Computed values

Task: estimate the PET-OMat-S (machine-learned potential) result for AuZn₂Al (I4̄m2) (remark: without LO-TO splitting).
Answer: highest Γ-point phonon frequency 222 cm^-1

Q: What does GFN1-xTB (tight binding) give for Be₃MgSeTe₃ (R3m) (-0.8% uniaxial strain along [0001]) (remark: without LO-TO splitting)?
A: The highest Γ-point phonon frequency is 654 cm^-1.

Q: What does PET-OMAD-S (machine-learned potential) give for Be5Ti (P6/mmm)?
A: The bulk elastic modulus is 118 GPa.

Task: estimate the r2SCAN meta-GGA result for K₅H₄F (C2/m) (remark: doubtful).
Answer: average electron effective mass 0.67 m_0

Q: What does HSE06 hybrid DFT give for monoclinic BaPbO3 (C2/m) (on the lattice of SrPbO3)?
A: The calculated minimum direct band gap is 2.711 eV.

Q: What does r2SCAN meta-GGA give for Ba₂Cu₃O₅ (Cmmm)?
A: The electronic DOS in a window of about ±0.2 eV centered on the Fermi energy is 0.324 states/eV per atom, the Voigt–Reuss–Hill shear modulus is 47.66 GPa, the Young's modulus E in the Hill approximation is 124.1 GPa, the polycrystalline Poisson's ratio ν (Hill average) is 0.302, the speed of sound (longitudinal, polycrystalline) is 5.264 km s⁻¹ and the transverse wave speed c_T in a polycrystalline solid is 2.804 km s⁻¹.

Task: estimate the r2SCAN meta-GGA result for ordered AuAlS₁.₅Se₀.₅ (C2).
Answer: ε_s 10.2

Q: What does HSE06 hybrid DFT give for CaAl₂SiSn (P3m1) (remark: without LO-TO splitting)?
A: The highest Γ-point phonon frequency is 341 cm^-1.